According to PBE+D3(BJ), a two-dimensional (2D) nanosheet of ScSbSe2Te in R3m (2 layers thick) (remark: doubtful) has an electron work function of 3.8 eV.